Simulation summary

LaCu<sub>2</sub>Si<sub>3</sub> (P6/mmm) / LDA / enthalpy of formation -0.30 eV per atom
ZnHg<sub>3</sub>SeTe<sub>3</sub> (R3m) / r2SCAN / enthalpy of formation -0.28 eV per atom